Computed values

film of HoMg(110) on copper germanium sulfide (010); r2SCAN+rVV10 (remark: this method failed a lab check: work of separation); ideal work of separation 2.71 J m⁻²
rhodium(111)/gallium phosphate (01−12) (berlinite type) interface; r2SCAN+rVV10 (remark: this method failed a lab check: a work of adhesion's change between two substrates); ideal work of separation 1.13 J m⁻²; work of adhesion (capped at twice the metal surface energy) 1.13 J m⁻²; contact angle (CA) 125 deg
film of gold(110) on LaOS(111), coincidence cell 2; r2SCAN+rVV10 (remark: this method failed a lab check: work of separation); ideal work of separation 1.04 J m⁻²
P63/mmc Ti2AlN(0001) on F-43m AlAs(110), fit 3; r2SCAN+rVV10 (remark: this method failed a lab check: work of separation); ideal work of separation 2.84 J m⁻²
film of hexagonal carbon(0001) on Ta2Ni(211), coincidence cell 3; r2SCAN+rVV10; ideal work of separation 1.33 J m⁻²; smallest cross-interface atomic separation 2.23 Å; work function difference (C minus Ta2Ni) 0.0320 eV
film of antimony(0001) on bismuth tantalate (010); r2SCAN+rVV10 (remark: this method failed a lab check: work of separation); ideal work of separation 0.251 J m⁻²
film of PrPt2(110) on gold(111); r2SCAN+rVV10; ideal work of separation 2.65 J m⁻²; smallest cross-interface atomic separation 2.59 Å; work function difference (PrPt2 minus Au) -1.96 eV
film of FeNi3(100) on SrHg(100); r2SCAN+rVV10; ideal work of separation 2.47 J m⁻²; smallest cross-interface atomic separation 2.48 Å; work function difference (FeNi3 minus SrHg) 0.883 eV
tin(100)/Al-terminated Ti2AlN(0001) (211 MAX type) interface; r2SCAN+rVV10; ideal work of separation 1.55 J m⁻²; work of adhesion (capped at twice the metal surface energy) 1.19 J m⁻²; contact angle (CA) 0 deg; metal–substrate distance 2.57 Å
film of strontium titanate (100) on aluminum arsenide (100), coincidence cell 2; r2SCAN+rVV10; ideal work of separation 1.82 J m⁻²; smallest cross-interface atomic separation 1.82 Å; interface dipole barrier -1.49 eV
film of cubic germanium telluride (100) on tetraindium triselenide (010); r2SCAN+rVV10; ideal work of separation 0.344 J m⁻²; smallest cross-interface atomic separation 2.86 Å; interface dipole barrier -0.0530 eV
film of niobium monoboride (010) on nickel(110), coincidence cell 2; r2SCAN+rVV10; ideal work of separation 4.66 J m⁻²; smallest cross-interface atomic separation 2.13 Å
film of titanium carbide (100) on rhodium(111), coincidence cell 2; r2SCAN+rVV10; ideal work of separation 3.62 J m⁻²; smallest cross-interface atomic separation 2.06 Å; work function difference (TiC minus Rh) -0.661 eV
film of bismuth telluride (0001) on hexagonal zinc sulfide (0001)A [4H polytype]; r2SCAN+rVV10; ideal work of separation 0.242 J m⁻²; smallest cross-interface atomic separation 2.51 Å; interface dipole barrier -0.152 eV
film of LaRh(010) on cubic lanthanum aluminate (110); r2SCAN+rVV10 (remark: this method failed a lab check: work of separation); ideal work of separation 1.05 J m⁻²
film of aluminum(111) on nickel(111), coincidence cell 2; r2SCAN+rVV10; ideal work of separation 4.02 J m⁻²; smallest cross-interface atomic separation 2.25 Å; work function difference (Al minus Ni) -0.921 eV